First-principles data

PBEsol run on B2 CoFe (Pm-3m) finished: DOS near E_F (about ±0.2 eV) = 0.759 states/eV per atom, ⟨v_F⟩ = 3.705 10⁵ m/s, spin polarisation of the electronic states near the Fermi level = -59.28 %, Hill shear modulus = 98.51 GPa, polycrystalline Young's modulus (Hill) = 256.3 GPa, elastic modulus C11 = 289.6 GPa
PBE run on Na2H2AsCl (Pm) finished: mean first-shell distance at the As site = 1.561 Å